DFT results

monoclinic Sr(SCN)2 (C2/c, no. 15) by r2SCAN shifted to the HSE06 gap => E_onset (direct absorption, α = 1/μm) 5.19 eV, theoretical onset energy in excess of the band gap Eg 0.18 eV, E_onset (direct absorption, α = 10/μm) 5.51 eV, absorption coefficient at 589 nm from direct transitions 0.00 per μm, η_max of an ideal 0.5 μm thick solar cell (direct transitions only) 0.0 %
tetragonal NaSbCl2F4 (P42/m, no. 84) by r2SCAN shifted to the HSE06 gap => E_onset (direct absorption, α = 1/μm) 5.45 eV, theoretical onset energy in excess of the band gap Eg 0.36 eV, E_onset (direct absorption, α = 10/μm) 6.59 eV, absorption coefficient at 589 nm from direct transitions 0.00 per μm, η_max of an ideal 0.5 μm thick solar cell (direct transitions only) 0.0 %
TlBi2Cl7 (P-1) by r2SCAN shifted to the HSE06 gap with spin–orbit coupling => E_onset (direct absorption, α = 1/μm) 3.42 eV, theoretical onset energy in excess of the band gap Eg 0.08 eV, E_onset (direct absorption, α = 10/μm) 3.67 eV, absorption coefficient at 589 nm from direct transitions 0.00 per μm, η_max of an ideal 0.5 μm thick solar cell (direct transitions only) 1.5 %
Sr3O(CO4) (I4/mcm) by r2SCAN shifted to the HSE06 gap => E_onset (direct absorption, α = 1/μm) 6.87 eV, theoretical onset energy in excess of the band gap Eg 0.29 eV, E_onset (direct absorption, α = 10/μm) 7.19 eV, absorption coefficient at 589 nm from direct transitions 0.00 per μm, η_max of an ideal 0.5 μm thick solar cell (direct transitions only) 0.0 %
monoclinic SrFe2Cl8 (C2/c, no. 15) by r2SCAN+U+rVV10 shifted to the HSE06 gap => E_onset (direct absorption, α = 1/μm) 3.64 eV, theoretical onset energy in excess of the band gap Eg 0.04 eV, E_onset (direct absorption, α = 10/μm) 3.72 eV, absorption coefficient at 589 nm from direct transitions 0.00 per μm, η_max of an ideal 0.5 μm thick solar cell (direct transitions only) 0.8 %
rhombohedral KNa2TlF6 (R3, no. 146) by r2SCAN shifted to the HSE06 gap => E_onset (direct absorption, α = 1/μm) 5.85 eV, theoretical onset energy in excess of the band gap Eg 0.39 eV, E_onset (direct absorption, α = 10/μm) 6.23 eV, absorption coefficient at 589 nm from direct transitions 0.00 per μm, η_max of an ideal 0.5 μm thick solar cell (direct transitions only) 0.0 %
trigonal Na2MnCrF7 (P3121, no. 152) by r2SCAN+U shifted to the HSE06 gap => E_onset (direct absorption, α = 1/μm) 4.46 eV, theoretical onset energy in excess of the band gap Eg 0.01 eV, E_onset (direct absorption, α = 10/μm) 4.75 eV, absorption coefficient at 589 nm from direct transitions 0.00 per μm, η_max of an ideal 0.5 μm thick solar cell (direct transitions only) 0.0 %
AuSCl5 (P21/c) by r2SCAN+rVV10 shifted to the HSE06 gap => E_onset (direct absorption, α = 1/μm) 2.94 eV, theoretical onset energy in excess of the band gap Eg 0.05 eV, E_onset (direct absorption, α = 10/μm) 3.08 eV, absorption coefficient at 589 nm from direct transitions 0.00 per μm, η_max of an ideal 0.5 μm thick solar cell (direct transitions only) 5.2 %
monoclinic NaCuInCl6 (C2, no. 5) by r2SCAN+rVV10 shifted to the HSE06 gap => E_onset (direct absorption, α = 1/μm) 2.97 eV, theoretical onset energy in excess of the band gap Eg 0.06 eV, E_onset (direct absorption, α = 10/μm) 4.26 eV, absorption coefficient at 589 nm from direct transitions 0.00 per μm, η_max of an ideal 0.5 μm thick solar cell (direct transitions only) 2.9 %
monoclinic MgTi2O5 (P21, no. 4) by r2SCAN shifted to the HSE06 gap => E_onset (direct absorption, α = 1/μm) 4.71 eV, theoretical onset energy in excess of the band gap Eg 0.09 eV, E_onset (direct absorption, α = 10/μm) 4.98 eV, absorption coefficient at 589 nm from direct transitions 0.00 per μm, η_max of an ideal 0.5 μm thick solar cell (direct transitions only) 0.0 %
tetragonal La2NTeF (I-4m2, no. 119) by r2SCAN shifted to the HSE06 gap => E_onset (direct absorption, α = 1/μm) 2.77 eV, theoretical onset energy in excess of the band gap Eg 0.13 eV, E_onset (direct absorption, α = 10/μm) 3.02 eV, absorption coefficient at 589 nm from direct transitions 0.00 per μm, η_max of an ideal 0.5 μm thick solar cell (direct transitions only) 7.2 %
Pm(SO4)F (Pnma) by r2SCAN shifted to the HSE06 gap (remark: 4f levels left out) => E_onset (direct absorption, α = 1/μm) 7.88 eV, theoretical onset energy in excess of the band gap Eg 0.05 eV, E_onset (direct absorption, α = 10/μm) 8.12 eV, absorption coefficient at 589 nm from direct transitions 0.00 per μm, η_max of an ideal 0.5 μm thick solar cell (direct transitions only) 0.0 %
NiSeO2 (P1) by r2SCAN+U shifted to the HSE06 gap => E_onset (direct absorption, α = 1/μm) 2.82 eV, theoretical onset energy in excess of the band gap Eg 0.05 eV, E_onset (direct absorption, α = 10/μm) 3.14 eV, absorption coefficient at 589 nm from direct transitions 0.00 per μm, η_max of an ideal 0.5 μm thick solar cell (direct transitions only) 6.7 %
C16H17BrO4 (P21) by r2SCAN+rVV10 shifted to the HSE06 gap => E_onset (direct absorption, α = 1/μm) 4.41 eV, theoretical onset energy in excess of the band gap Eg 0.00 eV, E_onset (direct absorption, α = 10/μm) 4.41 eV, absorption coefficient at 589 nm from direct transitions 0.00 per μm, η_max of an ideal 0.5 μm thick solar cell (direct transitions only) 0.0 %
orthorhombic KGdTe2O8 (Cmcm, no. 63) by r2SCAN shifted to the HSE06 gap => E_onset (direct absorption, α = 1/μm) 4.15 eV, theoretical onset energy in excess of the band gap Eg 0.74 eV, E_onset (direct absorption, α = 10/μm) 4.86 eV, absorption coefficient at 589 nm from direct transitions 0.00 per μm, η_max of an ideal 0.5 μm thick solar cell (direct transitions only) 0.0 %
monoclinic NaCd(BF4)F2 (C2, no. 5) by r2SCAN shifted to the HSE06 gap => E_onset (direct absorption, α = 1/μm) 7.22 eV, theoretical onset energy in excess of the band gap Eg 0.90 eV, E_onset (direct absorption, α = 10/μm) 7.66 eV, absorption coefficient at 589 nm from direct transitions 0.00 per μm, η_max of an ideal 0.5 μm thick solar cell (direct transitions only) 0.0 %